r²SCAN+rVV10//rev-vdW-DF2 predicts that the splitting of adsorbed C2 into 2 adsorbed carbon atoms on the (110) surface of molybdenum (remark: not checked against measurements) has a reaction energy (each species adsorbed separately) of 0.10 eV.